Q: What does SG4 give for an Al5Cu4Co(100) slab (C2/m) (slab thickness = 20.0 Å)?
A: The work function is 4.1 eV.